We ran DFT-PBEsol on MgIrCuGa in No. 216 and found that its elastic tensor component C44 is 86.22 GPa and its VRH Poisson's ratio is 0.403.

We ran MACE-MPA-0 (machine-learned potential) on GdScO2 in No. 166 and found that its elastic tensor component C44 is 39.36 GPa, its VRH Poisson's ratio is 0.294, its aggregate compressional wave velocity VP is 5.269 km s⁻¹, its transverse acoustic velocity vT in polycrystalline form is 2.846 km s⁻¹ and its Debye temperature derived from elastic moduli is 361.9 K.

We ran PET-OMat-S (machine-learned potential) on CuHf2Bi3 in No. 115 and found that its elastic tensor component C44 is 35.39 GPa, its VRH Poisson's ratio is 0.302, its aggregate compressional wave velocity VP is 3.259 km s⁻¹, its transverse acoustic velocity vT in polycrystalline form is 1.735 km s⁻¹ and its Debye temperature derived from elastic moduli is 200.5 K.

When MgZrFe4 in F-43m is calculated with DFT-PBEsol, the elastic tensor component C44 is 97.89 GPa, the maximum atom-resolved spin moment is 1.577 μB, the VRH Poisson's ratio is 0.271, the aggregate compressional wave velocity VP is 6.239 km s⁻¹, the transverse acoustic velocity vT in polycrystalline form is 3.499 km s⁻¹ and the Debye temperature derived from elastic moduli is 490.8 K.

When TiCu2Ga in No. 194 is calculated with SevenNet-l3i5 (machine-learned potential), the elastic tensor component C44 is 30.52 GPa, the VRH Poisson's ratio is 0.386, the aggregate compressional wave velocity VP is 4.878 km s⁻¹, the transverse acoustic velocity vT in polycrystalline form is 2.105 km s⁻¹ and the Debye temperature derived from elastic moduli is 292.6 K.

We ran PET-MAD-S 1.6+D3(BJ) (machine-learned potential) on Ga4Te2SeS in R3m and found that its elastic tensor component C44 is 10.96 GPa and its VRH Poisson's ratio is 0.229.

When CuPd2In3 in No. 164 is calculated with SevenNet-0 (machine-learned potential), the elastic tensor component C44 is 8.41 GPa, the VRH Poisson's ratio is 0.458, the aggregate compressional wave velocity VP is 3.551 km s⁻¹, the transverse acoustic velocity vT in polycrystalline form is 0.991 km s⁻¹ and the Debye temperature derived from elastic moduli is 128.8 K.

We ran SevenNet-0 (machine-learned potential) on CuNiSn4 in No. 123 and found that its elastic tensor component C44 is 9.81 GPa, its VRH Poisson's ratio is 0.400, its aggregate compressional wave velocity VP is 3.277 km s⁻¹, its transverse acoustic velocity vT in polycrystalline form is 1.339 km s⁻¹ and its Debye temperature derived from elastic moduli is 161.1 K.

We ran DFT-PBEsol on ZrSi (zirconium monosilicide) in No. 225 and found that its elastic tensor component C44 is 21.50 GPa, its VRH Poisson's ratio is 0.325, its aggregate compressional wave velocity VP is 5.974 km s⁻¹, its transverse acoustic velocity vT in polycrystalline form is 3.042 km s⁻¹ and its Debye temperature derived from elastic moduli is 379.9 K.

We ran PET-OMat-S (machine-learned potential) on Ta4Rh3 in No. 191 and found that its elastic tensor component C44 is 62.81 GPa, its VRH Poisson's ratio is 0.289, its aggregate compressional wave velocity VP is 4.971 km s⁻¹, its transverse acoustic velocity vT in polycrystalline form is 2.709 km s⁻¹ and its Debye temperature derived from elastic moduli is 353.5 K.

When In2GaNAs2 in No. 119 is calculated with PET-MAD-S 1.6 (machine-learned potential), the elastic tensor component C44 is 47.19 GPa, the VRH Poisson's ratio is 0.292, the empirically estimated Vickers hardness is 5.612 GPa, the aggregate compressional wave velocity VP is 4.640 km s⁻¹, the transverse acoustic velocity vT in polycrystalline form is 2.513 km s⁻¹ and the Debye temperature derived from elastic moduli is 298.9 K.

When ScGaAl in No. 187 is calculated with PET-OMAD-S (machine-learned potential), the elastic tensor component C44 is 75.11 GPa, the VRH Poisson's ratio is 0.217, the aggregate compressional wave velocity VP is 6.045 km s⁻¹, the transverse acoustic velocity vT in polycrystalline form is 3.633 km s⁻¹ and the Debye temperature derived from elastic moduli is 462.2 K.

We ran PET-MAD-S 1.6 (machine-learned potential) on NaCd2InS4 in No. 121 and found that its elastic tensor component C44 is 19.36 GPa, its VRH Poisson's ratio is 0.387, its aggregate compressional wave velocity VP is 4.049 km s⁻¹, its transverse acoustic velocity vT in polycrystalline form is 1.742 km s⁻¹ and its Debye temperature derived from elastic moduli is 198.0 K.

When NbVCN in P-6m2 is calculated with PET-OMat-S (machine-learned potential), the elastic tensor component C44 is 164.2 GPa, the VRH Poisson's ratio is 0.269, the aggregate compressional wave velocity VP is 8.364 km s⁻¹, the transverse acoustic velocity vT in polycrystalline form is 4.703 km s⁻¹ and the Debye temperature derived from elastic moduli is 714.2 K.

We ran PET-OMAD-S (machine-learned potential) on SrCaLi2P2 in No. 164 and found that its elastic tensor component C44 is 40.68 GPa, its VRH Poisson's ratio is 0.191, its aggregate compressional wave velocity VP is 5.831 km s⁻¹, its transverse acoustic velocity vT in polycrystalline form is 3.605 km s⁻¹ and its Debye temperature derived from elastic moduli is 436.6 K.

When Cd4N2BrI in R-3m is calculated with DFT-PBEsol, the elastic tensor component C44 is 12.03 GPa, the VRH Poisson's ratio is 0.361, the aggregate compressional wave velocity VP is 3.773 km s⁻¹, the transverse acoustic velocity vT in polycrystalline form is 1.761 km s⁻¹ and the Debye temperature derived from elastic moduli is 220.8 K.

When NaCd2GaSe4 in No. 121 is calculated with PET-MAD-S 1.6 (machine-learned potential), the elastic tensor component C44 is 18.73 GPa, the maximum zone-centre vibrational frequency of the computational cell is 238.3 cm^-1, the VRH Poisson's ratio is 0.363, the aggregate compressional wave velocity VP is 3.471 km s⁻¹, the transverse acoustic velocity vT in polycrystalline form is 1.608 km s⁻¹ and the Debye temperature derived from elastic moduli is 178.0 K.

We ran DFT-PBEsol on Mg4RhNi in No. 97 and found that its elastic tensor component C44 is 33.21 GPa, its intraband plasma frequency ωp (isotropic average) is 5.561 eV, its in-plane Drude plasma frequency is 5.999 eV, its ωp ∥ c is 4.560 eV, its direction-averaged resistivity scaling figure of merit (ρ0λ) is 11.87 10⁻¹⁶ Ω m² and its ρ0λ within the basal plane is 10.29 10⁻¹⁶ Ω m².

We ran PET-OMat-S+D3(BJ) (machine-learned potential) on Te4As3PI4 in No. 156 and found that its elastic tensor component C44 is 6.92 GPa, its maximum zone-centre vibrational frequency of the computational cell is 262.4 cm^-1, its energy relative to the composition-weighted average of TeAsI and TePI in their P3m1 forms is -0.475 meV/atom and its VRH Poisson's ratio is 0.252.

We ran MACE-MPA-0 (machine-learned potential) on ScZrBi in No. 129 and found that its elastic tensor component C44 is 19.24 GPa and its VRH Poisson's ratio is 0.350.

We ran PET-MAD-S 1.6 (machine-learned potential) on AuCu6Si in P-6m2 and found that its elastic tensor component C44 is 46.00 GPa, its VRH Poisson's ratio is 0.341, its aggregate compressional wave velocity VP is 4.634 km s⁻¹, its transverse acoustic velocity vT in polycrystalline form is 2.276 km s⁻¹ and its Debye temperature derived from elastic moduli is 328.9 K.

We ran PET-OMat-S (machine-learned potential) on TiNbSnC in P-3m1 and found that its elastic tensor component C44 is 91.64 GPa, its VRH Poisson's ratio is 0.240, its aggregate compressional wave velocity VP is 6.004 km s⁻¹, its transverse acoustic velocity vT in polycrystalline form is 3.510 km s⁻¹ and its Debye temperature derived from elastic moduli is 463.8 K.

When TiRhPt in No. 194 is calculated with PET-MAD-S 1.6 (machine-learned potential), the elastic tensor component C44 is 39.57 GPa, the VRH Poisson's ratio is 0.363, the aggregate compressional wave velocity VP is 4.625 km s⁻¹, the transverse acoustic velocity vT in polycrystalline form is 2.143 km s⁻¹ and the Debye temperature derived from elastic moduli is 292.9 K.

We ran PET-OMAD-S (machine-learned potential) on CsBeP in P63/mmc and found that its elastic tensor component C44 is 24.40 GPa, its VRH Poisson's ratio is 0.153, its aggregate compressional wave velocity VP is 4.626 km s⁻¹, its transverse acoustic velocity vT in polycrystalline form is 2.961 km s⁻¹ and its Debye temperature derived from elastic moduli is 339.0 K.